[MACE-MPA-0+D3(BJ) (machine-learned potential)] orthorhombic Sc4GaN5(010) surface [Immm], 6.7 Å film: specific surface energy = 1.71 J m-2
[r2SCAN+SOC] orthorhombic dicopper tin trisulfide(010) surface [Fdd2], 17.1 Å film (remark: doubtful: it includes the strain energy of another functional's geometry): specific surface energy = 0.50 J m-2
[r2SCAN+SOC] tetragonal Hf5N4(100) surface [I4/m], 10.6 Å film (remark: doubtful: it includes the strain energy of another functional's geometry): specific surface energy = 2.27 J m-2
[PBEsol] RhPd2Cu5 [I4/mmm], (100) surface, 3.8 Å film: specific surface energy = 1.93 J m-2
[r²SCAN] tetragonal Ir3Ga2Al(110) surface [P4/mmm], 8.5 Å film: specific surface energy = 1.53 J m-2
[MACE-MPA-0 (machine-learned potential)] orthorhombic Ti5Cr(100) surface [Cmmm], 8.9 Å film: specific surface energy = 1.63 J m-2
[HSE06] Zr2Al3 [Fdd2], (100) surface, 9.6 Å film (remark: doubtful: it includes the strain energy of another functional's geometry): specific surface energy = 1.90 J m-2
[PET-MAD-S 1.6 (machine-learned potential)] YScCu2Ga2 [P-3m1], (11-20) surface, 8.5 Å film: specific surface energy = 1.67 J m-2
[vdW-DF-cx] Au6AgIn2 [P42/mnm], (100) surface, 8.9 Å film (remark: doubtful: it includes the strain energy of another functional's geometry): specific surface energy = 1.41 J m-2
[HSE06] hexagonal TaFeB(10-10) surface [P-62m], 20.5 Å film (remark: doubtful: it includes the strain energy of another functional's geometry): specific surface energy = 3.93 J m-2
[PET-OMat-S (machine-learned potential)] double perovskite La2ZnRhO6(010) surface, 8.5 Å film: specific surface energy = 1.07 J m-2
[r2SCAN+D3(BJ)-ATM] tetragonal rubidium aluminate(110) surface [I-42d], 4.0 Å film: specific surface energy = 1.33 J m-2
[PBEsol] tetragonal Sc2FeAl4Ge2(100) surface [I4/mmm], 4.0 Å film: specific surface energy = 1.60 J m-2
[PBEsol] YCoSi [P4/nmm], (100) surface, 5.9 Å film: specific surface energy = 1.76 J m-2
[PET-OMat-S (machine-learned potential)] TiVAl2 [I4/mmm], (100) surface, 5.8 Å film: specific surface energy = 1.71 J m-2
[HISS] tetragonal Cs2HgSnTe4(100) surface [I-42m], 9.0 Å film (remark: doubtful: it includes the strain energy of another functional's geometry): specific surface energy = 0.15 J m-2